First-principles data

Compound; Symmetry; Case; Method; Remark; Result
monoclinic HfO₂; -; complex formed by substitutional nitrogen on the oxygen site and substitutional strontium on the hafnium site, charge +2, spin 1/2, on the O site with 3 Hf at a mean 2.08 Å, about C1 symmetry, nucleus: Hf with 7 O at 2.05 to 2.25 Å and 1 N at 2.91 Å, 2.91 Å from the atom with the most spin; PBEsol on HSE06 geometries; -; site spin magnetisation (Voronoi-cell integration) 0.009 electrons
clean Cu(111); -; "C atom (bonded to 3 H and N; one of 6 alike) of intact adsorbed ZrCp(NMe2)3, coverage 0.67 per nm²"; RPBE ΔSCF on r²SCAN+rVV10 geometries; not checked against measurements; C 1s XPS chemical shift vs. C bonded to 3 H and N in gas-phase CpZr[N(CH3)2]3 (adsorbate-free surface work function added) -0.63 eV
initially bare TiN(100), then modified (N replaced by 2 O: 8.4 per nm²); -; recoil ejection of Ti from the surface, kick along the outward normal to the Ti atom, which has 4 Ti-O bonds to the surface and lies 0.61 Å below the highest atom, 0.71 nm² cell at 0 K, one trajectory after a recoil of 15.6 eV; r²SCAN molecular dynamics; -; "magnetisation integrated within the Ti's atomic spheres at t = 64.12 fs 2.21 Bohr magnetons; magnetisation integrated within the Ti's atomic spheres at t = 80.74 fs 2.28 Bohr magnetons; magnetisation integrated within the Ti's atomic spheres at t = 97.58 fs 2.36 Bohr magnetons; magnetisation integrated within the Ti's atomic spheres at t = 120.04 fs 2.38 Bohr magnetons; magnetisation integrated within the Ti's atomic spheres at t = 142.49 fs 2.42 Bohr magnetons; magnetisation integrated within the Ti's atomic spheres at t = 167.75 fs 2.46 Bohr magnetons"
Al(iPr-amd) adsorbed on Al-terminated NiAl(100); -; iPr-amd: N,N'-diisopropylacetamidinate; rev-vdW-DF2; -; "ΔΦ upon adsorption (1 adsorbate per 1.49 nm²) -0.79 eV; top harmonic vibrational frequency of the adsorbed species 3060 cm-1"
InF₃ (bulk); R-3c; etch reaction InF3(s) + N2H4(g) → InF3(N2H4)(g); rev-vdW-DF2//r²SCAN+rVV10; only r2SCAN+rVV10 has a lab check's verdict; overall reaction energy per removed atom 1.48 eV
monoclinic ZrO₂; P2₁/c; substitutional chromium on the zirconium site, charge +2; r2SCAN meta-GGA; "such values missed their lab check; metastable, as the same atoms form a lower defect; the ground state's spin is unsure"; "O 1s XPS binding energy shift from the pristine host (initial-state approximation, one atom 2.9 Å away from the defect center) -0.29 eV; initial-state O 1s core-level binding-energy shift relative to the perfect crystal (single atom 3.6 Å from the defect center, lower value of the 2 inequivalent sites at that distance) 0.28 eV; mean O 1s BE shift vs. defect-free bulk in the initial-state approximation (2 atoms 3.6 Å from the defect centre, higher-valued of 2 groups at this distance) 0.42 eV; O 1s XPS binding energy shift from the pristine host (initial-state approximation, one atom 4.2 Å away from the defect center) 0.55 eV"
theta-Al₂O₃; -; complex formed by substitutional hafnium on the aluminum site and interstitial hydrogen, in its lowest form at each charge; HSE06 hybrid DFT; "the pair may not be bound; not checked against measurements"; "(2+/0) transition level above the valence band 3.43 eV; pressure coefficient of the (+2/0) transition level relative to the valence band maximum -2 meV/GPa; d(EC − ET)/dp, +2/0 level 48 meV/GPa"
the reaction Ti(CH3)2Cp2* → Ti(CH2)(CH3)Cp2* + H* on Si/Ti-terminated Ti5Si3(0001); -; -; rev-vdW-DF2; "this method puts whole depositions too far uphill; the program warned about an electronic state; a bond is so stretched that an adsorbate may be little more than its pieces; an adsorbate's ring lies on the surface, and has nearly left its metal"; ΔE_rxn (species adsorbed separately) -1.99 eV
SrZrO₃ (perovskite, 8 f.u. cell, 2 Sn in place of Zr); -; one quasi-random cell, stress-free, space group P21/m, pseudocubic axes a ≤ b ≤ c; r²SCAN+rVV10; this method missed its lab check; "soft-mode frequency along the a axis 122 cm-1; soft-mode frequency along the b axis 145 cm-1; soft phonon frequency for polarization along c 145 cm-1; fraction of the a-axis ionic permittivity due to the soft mode 0.18; b-axis soft-mode contribution normalized to the b-axis ionic dielectric constant 0.10; fractional soft-mode contribution to ε_ion along c 0.16"
ZrO₂:Ti (Pca2₁, Ti on 12.5% of cation sites); -; clamped to the polar phase's (001) plane at 0% biaxial strain, in its own lowest orientation, one quasi-random Zr28Ti4O64 cell; r²SCAN+rVV10; -; "Ti effective coordination number 5.8; average first-shell bond length of Ti 2.000 Å; Zr effective coordination number 6.7; average first-shell bond length of Zr 2.139 Å; O effective coordination number 3.3; average first-shell bond length of O 2.117 Å"
tetragonal Al₃Zr; I4/mmm; free-standing [110] NW (diameter 0.96 nm), D023 structure, 24 atoms per repeat, as Al18Zr6; PBEsol + non-self-consistent spin-orbit coupling on rescaled r²SCAN geometries; functionals differ widely on its moments; g(EF), electronic density of states per atom at the Fermi level 0.905 states/(eV atom)
amorphous Al₃O₃N with one added Ti atom; -; charge +1, mean over cells' lowest sites; r2SCAN meta-GGA; "this method missed its lab check; a learned potential made the glass; charge or spin leaves the guest in some cells"; distance from Ti to its nearest neighbor 2.08 Å